r²SCAN on HSE06 geometries run on alpha-Al2O3, interstitial Ir atom, charge +2, spin 1/2, about Ci symmetry, nucleus: Al with 6 O at 1.82 to 2.08 Å, 2.87 Å from the atom with the most spin, mean of 2 alike finished: ²⁷Al quadrupolar coupling constant = -2.30 MHz, Voronoi atomic spin population ρ = -0.002 electrons
HSE run on wurtzite AlN, Ga–vacancy complex (Ga_Al–V_Al), charge -2, spin 1/2, about Cs symmetry, nucleus: Al with 4 N at 1.88 to 1.90 Å, 4.6 Å from the atom with the most spin, mean of 2 alike finished: ²⁷Al quadrupolar coupling constant = 2.16 MHz, EFG asymmetry parameter η = 0.88, Voronoi atomic spin population ρ = 0.003 electrons, p-orbital spin population in the atom's PAW sphere = 0.002 electrons, atomic d spin population ρ_d (PAW sphere) = 0.001 electrons